{"compound": "Cu4Zn4Al", "space_group": "I4/mmm", "system": "(110) surface, 11.0 Å film", "method": "r2SCAN+D4", "remark": "doubtful: it includes the strain energy of another functional's geometry", "surface energy γ [J m-2]": 1.66}
{"compound": "SrAuBi", "space_group": "#216", "system": "(110) surface, d_slab = 7.5 Å", "method": "DFT (r2SCAN)", "surface energy γ [J m-2]": 0.57}
{"compound": "In4SnTe5", "space_group": "#139", "system": "(110) surface, d_slab = 12.4 Å", "method": "hybrid DFT (HSE06)", "remark": "doubtful: it includes the strain energy of another functional's geometry", "surface energy γ [J m-2]": 0.16}
{"compound": "CdInSbS", "space_group": "#160", "system": "(11-20) surface, d_slab = 11.0 Å", "method": "DFT (LDA)", "remark": "doubtful: it includes the strain energy of another functional's geometry", "surface energy γ [J m-2]": 0.37}
{"compound": "Sr3Pd2As3", "space_group": "#63", "system": "(110) surface, d_slab = 8.1 Å", "method": "hybrid DFT (HSE06)", "remark": "doubtful: it includes the strain energy of another functional's geometry", "surface energy γ [J m-2]": 0.94}
{"compound": "MgNi2In", "space_group": "P63/mmc", "system": "(10-10) surface, 7.4 Å film", "method": "DFT-PBEsol", "surface energy γ [J m-2]": 1.81}
{"compound": "InAl3As3Sb", "space_group": "R3m", "system": "(11-20) surface, 10.4 Å film", "method": "DFT-PBEsol", "surface energy γ [J m-2]": 0.61}
{"compound": "PdSnSe2", "space_group": "R-3m", "system": "(11-20) surface, 5.9 Å film", "method": "rVV10", "remark": "doubtful: it includes the strain energy of another functional's geometry", "surface energy γ [J m-2]": 0.59}